First-principles data

hcp cobalt, Ga-vacancy complex, in the lowest form on its migration path / GGA-PBEsol / site-projected magnetic moment at the solute, μ_solute: -0.1 μ_B / change in total magnetic moment due to the defect: -4.3 μ_B